First-principles data

NaLiBi₂Te₄ [I-4m2, #119], m/n superlattice, m = 1, n = 1 | AM05 | heat of formation -0.49 eV per atom
PbBr₂ (lead dibromide), 2D slab | DFT (PBEsol) | electron affinity 4.28 eV
antiperovskite ZnCCo₃ | revPBE | N(E) within ~0.4 eV of EF 0.911 states/eV per atom | spin polarization near the Fermi level -28.53 % | largest local magnetic moment (spin contribution) 0.406 μB
Mg₃Zn₃S₂Se₄ [P-4m2, #115], m/n superlattice, m = 1, n = 1 | DFT (PBEsol) | heat of formation -0.98 eV per atom
WTe₂ (tungsten telluride), 2D slab, 2L, θ = 180°, Te-over-hollow registry | DFT (r2SCAN) | valence band maximum below the vacuum level 4.82 eV
In₂AlGaP₂As₂ [P1, #1], m/n superlattice, m = 2, n = 2 | DFT (PBE) | hole effective mass (harmonic mean over directions) 0.104 mₑ
Fe₄Sb₂TeSe [P-6m2, #187], m/n superlattice, m = 1, n = 1 | MACE-MPA-0 (machine-learned potential) | volume per atom 17.1 Å^3/atom
WRu₂Co [P-6m2, #187] | DFT-LDA | N(E) within ~0.4 eV of EF 1.167 states/eV per atom | spin polarization near the Fermi level 0.13 % | largest local magnetic moment (spin contribution) 0.898 μB
GeBrI, 2D slab | DFT-LDA (remark: doubtful) | electron affinity 4.39 eV
MoTe2, sheet | HSE06@PBE | calculated Eg^dir 1.514 eV
In₂Ga₂Sb₃As [Pm, #6], m/n superlattice, m = 2, n = 2 | DFT-LDA | volume per atom 29.3 Å^3/atom
NaAsSe₂ [Cm, #8] | DFT (PBEsol) | CBM effective mass 0.13 mₑ
InGaS₂, 2D slab | PBE+D3(BJ) | heat of formation -0.57 eV per atom
CdCl₂ (cadmium(II) chloride), 2D slab, bilayer, parallel stacking, Cl over Cd | DFT-LDA | binding energy per unit area between the two layers 0.214 J/m²
La₃Sc [Imm2, #44] | DFT (r2SCAN) | volume per atom 34.4 Å^3/atom
HfMoV2O8 [C222], 2 + 2 superlattice | DFT (PBEsol) | mass per unit volume 5.835 g/cm³ | average nearest-neighbor distance ⟨dNN⟩ 1.934 Å | unit-cell parameter a 5.454 Å | b 9.676 Å | unit-cell edge length c 10.88 Å | mean separation ⟨d⟩ between molybdenum and its 6 closest neighbors 1.950 Å